Calculated properties

| formula | symmetry | functional | bulk modulus [GPa] |
|---|---|---|---|
| Na3CaFe2(PO4)3 | P-1 | r²SCAN+U | 90 |
| BaAu2Ge2 | I4/mmm | DFT (r2SCAN) | 71 |
| K2AlOHF5 | P2 | r²SCAN+rVV10 | 33 |
| LaPrNiN2 | Pnma | DFT (r2SCAN) | 124 |